r2SCAN predicts that Hf₄C₃N (Pm-3m, No. 221) has a Poisson's ratio (Hill average) of 0.187, a longitudinal speed of sound in a polycrystal of 6.467 km/s, a transverse speed of sound in a polycrystal of 4.013 km/s and an elastic Debye temperature of 572.3 K.
PBEsol gives TaW₃ (Cmmm, No. 65) a Poisson's ratio (Hill average) of 0.305, a longitudinal speed of sound in a polycrystal of 4.990 km/s, a transverse speed of sound in a polycrystal of 2.643 km/s and an elastic Debye temperature of 348.2 K.
PBEsol predicts that LaB₆ (Pm-3m, No. 221) has a Poisson's ratio (Hill average) of 0.201, a longitudinal speed of sound in a polycrystal of 8.658 km/s, a transverse speed of sound in a polycrystal of 5.295 km/s and an elastic Debye temperature of 806.2 K. Measurements on LaB6 (Pm-3m) find a Poisson's ratio of 0.2 and a Debye temperature of 885 K.
r2SCAN predicts that cubic RbCaF₃ has a Poisson's ratio (Hill average) of 0.273, a longitudinal speed of sound in a polycrystal of 5.283 km/s, a transverse speed of sound in a polycrystal of 2.952 km/s and an elastic Debye temperature of 375.2 K. In experiments on RbCaF3 (Pm-3m), the Poisson's ratio is 0.27 (perovskite, 298 K, Hill average of measured single-crystal constants, ultrasonic pulse), the longitudinal speed of sound is 5.028 km/s (cubic perovskite, 298 K, isotropic Hill average of measured single-crystal elastic constants, ultrasonic pulse), the transverse speed of sound is 2.821 km/s (cubic perovskite, 298 K, isotropic Hill average of measured single-crystal elastic constants, ultrasonic pulse) and the Debye temperature is 358.7 K (perovskite, 298 K, from elastic constants, Hill average of measured single-crystal constants, ultrasonic pulse).